r²SCAN gives Nb2Co in I4/mcm a mean atomic volume of 15.4 Å^3/atom.
r²SCAN+rVV10 predicts that TlPbSeBr in R3m has a formation energy per atom of -0.84 eV atom⁻¹.